Computed values

| compound | case | theory | remark | energy required to desorb the volatile reaction product [eV] |
|---|---|---|---|---|
| α-quartz SiO₂(10-10) with 7.6 × 10¹⁴ vicinal silanols cm⁻² | etch step (*O)2Si(OH)2 + H2O(g) + H2O(g) → (*O)Si(OH)3 + *OH + H2O(g) (H2O breaking the Si-O back bond, with a second H2O as the proton's relay; once the site has reacted with 1 H2O), lateral cell size: 1.31 nm² | r²SCAN+rVV10 | not checked against measurements; a better way to the gas may need less | 0.55 |